Q: What does DFT (PBEsol) give for Ir₂Se₃ in Pbcn (+1.5% (001) biaxial strain)?
A: The energy relative to the unstrained structure is 6.059 meV atom⁻¹ and the average in-plane stress (σxx + σyy)/2 (tensile > 0) is 3.772 GPa.

Q: What does DFT (PBE) give for SiGe in Pmma (+2.4% (100) biaxial strain, out-of-plane dimension fixed)?
A: The energy relative to the unstrained structure is 14.19 meV atom⁻¹ and the average in-plane stress (σxx + σyy)/2 (tensile > 0) is 4.074 GPa.

Q: What does PET-OMAD-S (machine-learned potential) give for W₅Si₃ in I4/mcm (ε_[001] = +2%, uniaxial)?
A: The energy relative to the unstrained structure is 5.102 meV atom⁻¹ and the uniaxial tensile stress (negative in compression) is 5.587 GPa.

Task: estimate the PET-OMat-S (machine-learned potential) result for AgCuAu₂Sn₂ in Immm (ε_[001] = -0.75%, uniaxial).
Answer: energy relative to the unstrained structure 0.248 meV atom⁻¹ and uniaxial tensile stress (negative in compression) -0.534 GPa

Task: estimate the MACE-MPA-0 (machine-learned potential) result for cubic KTaO₃ (+1.6% (001) biaxial strain).
Answer: energy relative to the unstrained structure 8.323 meV atom⁻¹ and average in-plane stress (σxx + σyy)/2 (tensile > 0) 6.157 GPa

Task: estimate the PET-MAD-S 1.6 (machine-learned potential) result for Pb₂Sn₈Se₅Te₅ in Cm (-1.6% (001) biaxial strain).
Answer: energy relative to the unstrained structure 2.887 meV atom⁻¹ and average in-plane stress (σxx + σyy)/2 (tensile > 0) -0.963 GPa

Task: estimate the DFT (PBE) result for Ga₂AlAs₂Sb in Cm (ε_[001] = -0.75%, uniaxial).
Answer: energy relative to the unstrained structure 0.358 meV atom⁻¹ and uniaxial tensile stress (negative in compression) -0.488 GPa

Q: What does DFT (PBE) give for AgAlSSe in R3m (+3% (0001) biaxial strain)?
A: The energy relative to the unstrained structure is 12.10 meV atom⁻¹ and the average in-plane stress (σxx + σyy)/2 (tensile > 0) is 2.789 GPa.

Task: estimate the DFT (LDA) result for Ba₂PCl in R-3m (ε_[1-100] = +4.5%, uniaxial).
Answer: energy relative to the unstrained structure 9.542 meV atom⁻¹ and uniaxial tensile stress (negative in compression) 2.173 GPa

Q: What does RPBE give for LiNbO₃ in Pna2₁ (+1.2% (001) biaxial strain) (remark: doubtful: it includes the strain energy of another functional's geometry)?
A: The energy relative to the unstrained structure is -4.914 meV atom⁻¹.

Q: What does Stillinger-Weber (force field) give for Zn3S2Se in P3m1 (+2% biaxial strain in the (0001) plane)?
A: The energy relative to the unstrained structure is 6.748 meV atom⁻¹ and the average in-plane stress (σxx + σyy)/2 (tensile > 0) is 2.611 GPa.

Task: estimate the SevenNet-0 (machine-learned potential) result for InAlZnO₄ in R3m (-1% (0001) biaxial strain).
Answer: energy relative to the unstrained structure 1.887 meV atom⁻¹ and average in-plane stress (σxx + σyy)/2 (tensile > 0) -2.627 GPa

Task: estimate the optB88-vdW result for 1T-HfSe₂ (+3% (0001) biaxial strain).
Answer: energy relative to the unstrained structure 18.10 meV atom⁻¹ and average in-plane stress (σxx + σyy)/2 (tensile > 0) 3.639 GPa

Task: estimate the Tersoff (force field) result for SiC₇ in P-43m (+1% (001) biaxial strain).
Answer: energy relative to the unstrained structure 3.351 meV atom⁻¹ and average in-plane stress (σxx + σyy)/2 (tensile > 0) 7.861 GPa

Q: What does SevenNet-l3i5 (machine-learned potential) give for Zn₅S₃Se₂ in R3m (sheared by +4.5% between the [11-20] and [1-100] axes)?
A: The energy relative to the unstrained structure is 3.436 meV atom⁻¹ and the shear stress is 1.131 GPa.

Task: estimate the GFN1-xTB (tight binding) result for Pb₃CdSe₂Te₂ in R3m (sheared by +2.25% between the [11-20] and [1-100] axes).
Answer: energy relative to the unstrained structure 1.233 meV atom⁻¹ and shear stress 0.631 GPa

Task: estimate the DFT (PBEsol) result for monoclinic MgWO₄ (-2% (010) biaxial strain).
Answer: energy relative to the unstrained structure 7.933 meV atom⁻¹ and average in-plane stress (σxx + σyy)/2 (tensile > 0) -5.613 GPa

Task: estimate the DFT (PBE) result for Zr₂SnSiO₈ in I-4m2 (+2% (001) biaxial strain).
Answer: energy relative to the unstrained structure 8.413 meV atom⁻¹ and average in-plane stress (σxx + σyy)/2 (tensile > 0) 5.444 GPa

Q: What does PET-OMat-S (machine-learned potential) give for hexagonal close-packed Y ([11-20] axis strained by +1.5%, remaining dimensions unchanged)?
A: The energy relative to the unstrained structure is 1.363 meV atom⁻¹ and the uniaxial tensile stress (negative in compression) is 0.871 GPa.

Q: What does DFT (PBEsol) give for In3As2Sb in P3m1 (-0.75% uniaxial strain along [11-20])?
A: The energy relative to the unstrained structure is 0.202 meV atom⁻¹ and the uniaxial tensile stress (negative in compression) is -0.381 GPa.

Task: estimate the PET-OMat-S (machine-learned potential) result for zinc-blende BP (+1.5% (001) biaxial strain).
Answer: energy relative to the unstrained structure 5.509 meV atom⁻¹ and average in-plane stress (σxx + σyy)/2 (tensile > 0) 4.967 GPa

Task: estimate the PBE+D3(BJ) result for CdSnO₃ in R32 (+3% (0001) biaxial strain).
Answer: energy relative to the unstrained structure 20.57 meV atom⁻¹ and average in-plane stress (σxx + σyy)/2 (tensile > 0) 7.988 GPa

Q: What does DFT (PBE) give for Mg₅Zn₃O₈ in R3m (+0.5% (0001) biaxial strain)?
A: The energy relative to the unstrained structure is 0.448 meV atom⁻¹ and the average in-plane stress (σxx + σyy)/2 (tensile > 0) is 1.747 GPa.

Q: What does DFT (LDA) give for SnSi₂Ge₃ in Imm2 ([010] axis strained by -3%, remaining dimensions unchanged)?
A: The energy relative to the unstrained structure is 10.34 meV atom⁻¹ and the uniaxial tensile stress (negative in compression) is -4.823 GPa.

Task: estimate the RPBE+D3 result for InGaSeTe in R3m (-1.2% biaxial strain in the (0001) plane).
Answer: energy relative to the unstrained structure 2.380 meV atom⁻¹ and average in-plane stress (σxx + σyy)/2 (tensile > 0) -0.976 GPa

Task: estimate the rVV10 result for WMo₃O₁₂ in Pm (-2.4% (001) biaxial strain).
Answer: energy relative to the unstrained structure 12.28 meV atom⁻¹ and average in-plane stress (σxx + σyy)/2 (tensile > 0) -6.524 GPa

Q: What does non-SCC DFTB (tight binding) give for low cristobalite (SiO₂) (ε_[100] = -1.2%, uniaxial)?
A: The energy relative to the unstrained structure is 0.436 meV atom⁻¹ and the uniaxial tensile stress (negative in compression) is -0.860 GPa.

Task: estimate the DFT (PBEsol) result for tetragonal SrHfO3 in I4/mcm (-0.75% biaxial strain in the (001) plane).
Answer: energy relative to the unstrained structure 1.492 meV atom⁻¹ and average in-plane stress (σxx + σyy)/2 (tensile > 0) -2.377 GPa

Task: estimate the PBE+D3 result for AlBNAs in P-6m2 (-0.5% (0001) biaxial strain).
Answer: energy relative to the unstrained structure 1.260 meV atom⁻¹ and average in-plane stress (σxx + σyy)/2 (tensile > 0) -2.602 GPa

Q: What does DFT (r2SCAN) give for ferroelectric orthorhombic ZrO₂ ([100] axis strained by +2.4%, remaining dimensions unchanged)?
A: The energy relative to the unstrained structure is 6.176 meV atom⁻¹ and the uniaxial tensile stress (negative in compression) is 7.208 GPa.

Task: estimate the PET-OMat-S (machine-learned potential) result for W₂Al in P4₂/mnm (+1% (110) biaxial strain).
Answer: energy relative to the unstrained structure 4.328 meV atom⁻¹ and average in-plane stress (σxx + σyy)/2 (tensile > 0) 4.459 GPa

Task: estimate the MACE-MPA-0 (machine-learned potential) result for Cu₂ZnSnS₄ in I-42m (ε_[001] = -1%, uniaxial).
Answer: energy relative to the unstrained structure 0.252 meV atom⁻¹ and uniaxial tensile stress (negative in compression) -0.388 GPa